First-principles data

DD-RSH-CAM with spin-orbit coupling gives chalcopyrite ZnSiAs2 (I-42d) a computed electronic band gap of 1.68 eV. Experimentally, it has a band gap of 1.7 eV (chalcopyrite, 298 K).